Simulation summary

We ran HSEsol on Tl3BiSe4 (I4/mmm, #139) and found that its calculated band gap is 0.00 eV.
We ran GGA-PBEsol on Pb2Cd2SSe3 (Pm) (+3.6% shear strain between [001] and [010]) and found that its calculated band gap is 0.26 eV.
When gamma′-TiCo3 (-3.6% equibiaxial strain in (111), other strain components zero) is calculated with GGA-PBEsol, the calculated band gap is 0.00 eV.
When LaAgOSe (P4/nmm) (+2% uniaxial strain along [001]) is calculated with DD-RSH-CAM+SOC, the calculated band gap is 2.44 eV.
When Cu2Al2SSe3 (C2, #5) is calculated with r²SCAN50, the calculated band gap is 5.41 eV.
When BaSrSc2Se6 (Cm, #8) is calculated with HSE12+SOC, the calculated band gap is 2.76 eV.
When L11 PtCu (R-3m) (at 9 GPa) is calculated with N12-SX, the calculated band gap is 0.00 eV.
When Nb4TaCN4 (P-6m2, #187) is calculated with r²SCAN, the calculated band gap is 0.00 eV.
When W2Re2S7Se (P3m1, #156) is calculated with rVV10, the calculated band gap is 0.00 eV.
When Cs2Hg3Hf2S8 (P-1, #2) is calculated with HSE, the calculated band gap is 3.07 eV.
When SiSe2 (Fdd2, #43) is calculated with HSE, the calculated band gap is 3.22 eV. When SiSe2 (phase not stated) is measured, the band gap is 2.4 eV.
When ordered In0.5Ga0.5P (P3m1, #156) (external pressure of 1.5 GPa) is calculated with HSE, the calculated band gap is 1.55 eV. Measurements on In0.5Ga0.5P (alloy, F-43m) at ambient pressure find a band gap of 1.85 eV (direct).
We ran HSE on V2Au (C2/m, #12) (-1.6% [001] uniaxial strain) and found that its calculated band gap is 0.00 eV.
When MgCo2In (Fm-3m) is calculated with GGA-PBEsol, the calculated band gap is 0.00 eV.
We ran HSE on TeO2 (C2, #5) (under biaxial strain of +1.5% in the (100) plane) and found that its calculated band gap is 4.30 eV. As measured, unstrained TeO2 (α, P41212) has an optical gap of 3.75 eV.
When PtAg5 (P-6m2) is calculated with r²SCAN-L, the calculated band gap is 0.00 eV.